Formula & Case & Functional & Remark & Result \\
\hline
M-phase (P21/c) HfO$_2$ ($\bar{1}$11) film with 3 layers of metal ions and vacuum on both sides & 4 H$_2$O adsorbed on each surface per 44 Å² cell & r2SCAN+rVV10 & not checked against measurements; some molecules are loosely bound and turn easily; sensitive to the arrangement of H & absolute vacuum-level difference between the two surfaces 0.03 eV; change in ionization potential relative to the bare film (from the bulk VBM, averaged over both surfaces) -1.81 eV \\
M-phase (P21/c) ZrO$_2$ (111) film with 5 layers of metal ions and vacuum on both sides & 2 H$_2$O adsorbed on each surface per 49 Å² cell & r2SCAN on r2SCAN+rVV10 geometries & not checked against measurements; sensitive to the arrangement of H & absolute vacuum-level difference between the two surfaces 0.00 eV \\
unsupported 6-cation-layer Hf$_{0.5}$Zr$_{0.5}$O$_2$ (100) slab cleaved from the antipolar Pbca phase & hkl relative to a 10.0 Å × 5.2 Å × 5.1 Å cell, alternating Hf and Zr cation planes, each surface covered with 3 H$_2$O per 27 Å² cell & PBEsol on r2SCAN+rVV10 geometries & not checked against measurements; some molecules are loosely bound and turn easily; sensitive to the arrangement of H & absolute vacuum-level difference between the two surfaces 1.37 eV \\